Within r2SCAN+rVV10, Y5Te4Se4 (P2/m) is found to have an elastic shear modulus of 12 GPa and a tensile modulus of 32 GPa. Within DFT-r2SCAN, Sc3Hf4NbN8 (P4/mmm) is found to have an elastic shear modulus of 177 GPa and a tensile modulus of 433 GPa.